Computed values

crystal & symmetry & case & functional & remark & result \\
\hline
gas-phase dissociation MnCp(CO)(PF3)⁺ → MnCp(CO) + PF3⁺ & - & - & ωB97M-V//ωB97X-D3(BJ) & not checked against measurements; a ground state's spin is unsure & ΔE of dissociation at 0 K 5.66 eV \\
reaction Ru(CH2CHCHCH2)(PhEt)* → Ru(cyclo[C(CH2CH2)CHCHCHCHCH])(CH2CHCHCH2)* + H* on Ru(10-15) precovered with 5.9 NH per nm² & - & 1.69 nm² cell, PhEt: ethylbenzene & harmonic transition-state theory on optB88-vdW//rev-vdW-DF2 & the same calculation in rev-vdW-DF2 missed its lab check on clean surfaces' barriers; the layer rearranges into a higher form than its reference, and a lower one may exist; the barrier may be far too high, as the path may not begin at the reactant's lowest pose; the search may have missed a lower arrangement of the layer; may be too fast, as any rise to the separated fragments isn't counted & decadic logarithm of the forward rate coefficient in s⁻¹ at 200 °C 1.8; decadic logarithm of the forward rate coefficient in s⁻¹ at 300 °C 3.6; decadic logarithm of the forward rate coefficient in s⁻¹ at 400 °C 4.9 \\
Nb & Im-3m & cleavage through a sheet of interstitial H in the (110) plane, 3.24 H per nm² or 1 per 4 primitive cells of the plane, neutral cell, cut between atomic planes 2.34 Å apart & r2SCAN+rVV10 on r2SCAN geometries & not checked against measurements & ideal work of separation to form two relaxed surfaces 4.69 J m-2 \\
Ta substituting for Al at the Σ5 (310)[001] symmetric tilt grain boundary in L1_2-Al$_{3}$Sc & - & solute swapped for an Al atom 0.9 Å from the plane of the boundary, one per 1.06 nm² of boundary area & DFT-r2SCAN & not checked against measurements & bulk-to-segregation-site energy difference for the solute, substitutional in bulk Al$_{3}$Sc as reference (negative = exothermic segregation) -1.51 eV \\
HfZrO$_{4}$ & Pc & complex formed by a F-on-O substitution and a N-on-O substitution, polar orthorhombic phase, Hf and Zr in alternate (001) planes, charge +1, spin 1/2, on the O site with 1 Hf and 2 Zr at a mean 2.11 Å and the O site with 2 Hf and 1 Zr at a mean 2.11 Å, about C1 symmetry, nucleus: O with 2 Hf at 2.04 to 2.17 Å and 1 Zr at 2.16 Å, 2.63 Å from the atom with the most spin & PBEsol on HSE06 geometries & this charge is never the stable one & ¹⁷O A$_{iso}$ -14.2 MHz; ¹⁷O dipolar hyperfine coupling T (A∥ = a$_{iso}$ + 2T) -10.5 MHz; ¹⁷O quadrupole coupling constant 1.50 MHz; local spin population from Voronoi analysis 0.066 electrons \\
Si(111) with one Si-H bond per outermost atom, of which 2.6 per nm² are converted to Si-I & - & recoil ejection of I from the surface, outward normal impulse on an outermost iodine atom bound to 1 surface silicon atom, 1.15 nm² simulation cell at 0 K & r2SCAN molecular dynamics & not checked against measurements & estimated asymptotic outward kinetic energy of I for an initial recoil energy of 4.287 eV 0.19 eV; estimated asymptotic outward kinetic energy of I for an initial recoil energy of 4.626 eV 0.61 eV \\
F-terminated amorphous HfO$_{2}$ (6.7 F nm⁻²) & - & surface Hf atom (bonded to 5 O, F and H; 3.4 Å below the adsorbate-free surface's top heavy atom) beside intact adsorbed SiHMe3, at a coverage of 0.84/nm² & r2SCAN on r2SCAN+rVV10 geometries & one small patch, and a learned potential made the glass; the surface is metastable, as it has a lower form & Bader charge on Hf in the ground state 2.62 e; Hf Bader charge (core-hole state, incl. hole charge) 2.75 e \\
product complex of the gas-phase silylation Ru(Me-amd)2(CO)2 + SiH2Cl2 → Ru(Me-amd)(SiHCl2)(CO)2 + HMe-amd & - & singlet; HMe-amd: N,N'-dimethylacetamidine, Me-amd: N,N'-dimethylacetamidinate & PBE0-D3(BJ)//ωB97X-D3(BJ) & not checked against measurements & ΔH(298 K) relative to separated reactants -146.4 kJ mol⁻¹ \\
short-circuited W(110)/ZrO$_{2}$(001)/W(110) capacitor with a polar Pca2_1 film & - & 8 cation planes thick, bcc W strained to fit the film, abrupt single-domain model, polarization counted from cubic fluorite, with 1/2 O removed and 1/2 N added for each outermost cation at its top interface, polarized away from the top interface & RPBE on r2SCAN+rVV10 geometries & not checked against measurements & Δ(E$_{CBM}$ − E$_{F}$) at the top interface relative to the stoichiometric termination -0.11 eV \\
aqueous-phase [Ce(C$_{2}$H$_{5}$NO$_{2}$)$_{2}$(OH)$_{2}$(H$_{2}$O)$_{4}$]2+ & - & dodecahedral, singlet, ligand bound by 2 carboxyl O, protonated at amine N ×2; ligand, in any protonation state: glycinate & B3LYP-D4/C-PCM with no outer waters & - & d(Ce–O_carboxyl) 2.414 Å; shortest Ce–OH bond length 2.113 Å; longest Ce–OH bond length 2.125 Å; min. Ce–water bond length 2.565 Å; maximum Ce–O(water) bond length 2.716 Å \\
transfer of one hydrogen atom from SiH$_{2}$I$_{2}$* to the surface, leaving SiHI$_{2}$*, on NiSi(111) (Ni/Si-terminated, 2.6 preadsorbed PF$_{3}$/nm²) & - & periodic surface cell of 1.16 square nanometres & rev-vdW-DF2 & this method missed its lab check on clean surfaces' barriers; the barrier may be too high, as the path starts above the reactants' lowest state; the layer rearranges into a higher form than its reference, and a lower one may exist; any barrier to entering the layer is left out & E$_{TS}$ relative to the gas-phase reactant 0.14 eV \\
gaseous MoCp2(OMe)2 & - & name: bis(cyclopentadienyl)dimethoxomolybdenum & G0W0@ωB97X-D3(BJ)//ωB97X-D3(BJ) & not checked against measurements & E$_{B}$ of occupied level 19 (numbered from the HOMO, degenerate levels grouped) 20.2 eV; E$_{B}$ of occupied level 20 (numbered from the HOMO, degenerate levels grouped) 20.8 eV; E$_{B}$ of occupied level 21 (numbered from the HOMO, degenerate levels grouped) 22.8 eV; E$_{B}$ of occupied level 22 (numbered from the HOMO, degenerate levels grouped) 27.2 eV; E$_{B}$ of occupied level 23 (numbered from the HOMO, degenerate levels grouped) 28.1 eV; E$_{B}$ of occupied level 24 (numbered from the HOMO, degenerate levels grouped) 28.7 eV \\
amorphous Sc2O3 & - & one Ne atom, at one cell's bottleneck, in a ring of 5 Sc and 5 O atoms, centred 1.52 Å from the nearest atom of the undisturbed glass, closest contact Ne to Sc 2.18 Å & r2SCAN on r2SCAN+rVV10 geometries & not checked against measurements; a learned potential made the glass; bonds of the glass change; one of the path's saddles is unconfirmed, so the barrier may be too low; a lower path may be missing & activation energy of permeability (peak of the lowest-barrier path across the glass, gas-phase reference) 2.81 eV; bottleneck energy of the easiest diffusion path through the glass, relative to the most stable site 2.38 eV \\
Mn solute at the Σ19(331)[1$\bar{1}$0] STGB in fcc Cu & - & Cu-site substitution, solute areal density 0.9 nm⁻² & LDA + Landauer transport & the same calculation in r2SCAN missed its lab check on pure metals' clean boundaries; the functionals differ widely on the added resistance; what a magnetic solute adds depends strongly on the functional; may not be converged & Δγ$_{GB}$ (specific resistance change from the clean GB) 0.041 fΩ m²; specific resistance (resistance × area) 0.287 fΩ m²; mean electron reflection probability 25.0 %; conductance per area from the Landauer formula 0.8694 ×10¹⁵ S/m² \\
H-passivated Ge(100)-2×1 surface made up of H–Ge–Ge–H dimers & - & band of the antisymmetric Hf-N stretch of N bonded to two C and Hf (mixed with the N-C stretch of CH2 bonded to C and N; one mode per cell) at the reacting site after the step Ge-H* + Hf(NEtMe)4 → Ge-Hf(NEtMe)3* + HNEtMe, slab model with a cell area of 1.3 nm² & rev-vdW-DF2 & the product may have lower forms & harmonic normal-mode frequency 503 cm^-1 \\
product complex of the gas-phase ligand exchange Sb(N(CH3)2)3 + Zn(C2H5)2 → Sb(N(CH3)2)2(C2H5) + Zn(N(CH3)2)(C2H5) & - & S = 0 & PW6B95-D3(BJ)//ωB97X-D3(BJ) & not checked against measurements & ΔH(298 K) relative to separated reactants -85.2 kJ mol⁻¹ \\
interstitial N at the coincidence interface of NiAl(110) with N-terminated wurtzite AlN(000-1) & - & A = 0.93 nm² per solute, coincidence lattice of 8:11 surface meshes, azimuthal rotation 12.4°, AlN strained by 3.7% and -2.7% & DFT-PBEsol & the same calculation in r2SCAN missed its lab check; an idealized interface, with no sites tried inside the AlN; on the faces it's nearly two separate defects; the conductor would break within itself first; includes a transfer of charge that parted faces wouldn't have & change in Griffith work of interfacial separation per solute atom (Rice-Wang, negative if embrittling), solute on the AlN fracture surface 0.00 eV \\
reaction cyclo[CCCH2CCHCHCHCH]* → CH2CCHCHCHCHCC* on Al/Cu-terminated θ-CuAl2(101) & - & - & RPBE//rev-vdW-DF2 & - & transition-state energy relative to the adsorbed reactant 1.10 eV \\
CH$_{3}$NH$_{2}$ adsorbed on the (100) facet of NiAl with Al as the terminating layer & - & - & optB88-vdW//rev-vdW-DF2 & the same calculation in rev-vdW-DF2 missed its lab check on binding energies & harmonic free energy of adsorption at 10 Pa and 200 °C -0.22 eV; harmonic free energy of adsorption at 10 Pa and 300 °C 0.02 eV; harmonic free energy of adsorption at 10 Pa and 400 °C 0.27 eV \\
In-Ga-O in the amorphous phase (In:Ga at. ratio 1:5) & - & O atom (bonded to 1 In and 2 Ga; 3.82 Å from the defect) at interstitial H (charge +1; as a hydroxyl; nearest metals Ga at 2.5 Å, In at 2.6 Å, Ga at 2.6 Å, In at 2.6 Å and Ga at 2.7 Å) & DFT-r2SCAN & such values missed their lab check; a learned potential made the glass & ¹⁷O QCC (C_Q) 5.98 MHz; quadrupolar asymmetry parameter η$_{Q}$ 0.11 \\
(101)-oriented alpha-cristobalite SiO$_{2}$ with a silanol number of 4.9 OH/nm2 (all single silanols) & - & reaction O-GeH3* + H2O → O-GeH2(OH)* + H2 (co-reactant's ligand exchange; following O-H* + Ge2H6 → O-GeH3* + GeH4; the grafted Ge is bonded to one O of the surface; GeH3 = germyl), computational cell spanning 1.63 nm^2 & transition-state theory on HSE06-D3(BJ)//r2SCAN+rVV10 with a ωB97M-V cluster correction & r2SCAN+rVV10 missed its lab check on barriers & base-10 logarithm of the forward reaction rate (s⁻¹ per vacant site) for the gaseous reactant at 1 Torr and 100 °C -18.1; base-10 logarithm of the forward reaction rate (s⁻¹ per vacant site) for the gaseous reactant at 1 Torr and 200 °C -14.3; base-10 logarithm of the forward reaction rate (s⁻¹ per vacant site) for the gaseous reactant at 1 Torr and 300 °C -11.9; base-10 logarithm of the forward reaction rate (s⁻¹ per vacant site) for the gaseous reactant at 1 Torr and 400 °C -10.1; common logarithm of the rate coefficient in s⁻¹ for reaction from the adsorbed state at T = 100 °C -15.9; common logarithm of the rate coefficient in s⁻¹ for reaction from the adsorbed state at T = 200 °C -10.4 \\
C-type (bixbyite) In$_{2}$O$_{3}$(111) without adsorbates & - & surface In atom (bonded to 5 O, and to Cl of the adsorbate; 1.1 Å below the adsorbate-free surface's top heavy atom; one of 3 alike) beside reacted HfCl4 (split into Cl3Hf (on In and O) and Cl (on In)), at a coverage of 0.56/nm² & r2SCAN on r2SCAN+rVV10 geometries & other products may be lower & Bader charge on In in the ground state 1.88 e; In Bader charge (core-hole state, incl. hole charge) 2.31 e; difference between the highest and lowest initial-state In 3d5/2 shifts of like atoms 0.20 eV \\
a-InGaZnO$_{4}$ (cooling rate 3 K/ps) & - & O atom (bonded to 2 In and 2 Zn; 3.24 Å from the defect) at interstitial H (charge -1; as a hydroxyl; nearest metals Ga at 2.3 Å, Zn at 2.4 Å, Zn at 2.5 Å, Zn at 2.6 Å and In at 2.6 Å) & DFT-r2SCAN & such values missed their lab check; a learned potential made the glass; it may ionize in a larger cell; metals trap two of the electrons, and in HSE06 such forms are almost never as stable as charge +1 & ¹⁷O QCC (C_Q) 2.19 MHz; quadrupolar asymmetry parameter η$_{Q}$ 0.84 \\
monoclinic ZrO2 & P21/c & F on O's site next to Nb on Zr's site, charge +1, spin 1/2, on the O site with 3 Zr at a mean 2.09 Å, about C1 symmetry, nucleus: O with 1 Nb at 2.14 Å and 3 Zr at 2.16 to 2.28 Å, 2.14 Å from the atom with the most spin & r2SCAN on HSE06 geometries & - & ¹⁷O quadrupole coupling constant -1.06 MHz; local spin population from Voronoi analysis 0.033 electrons \\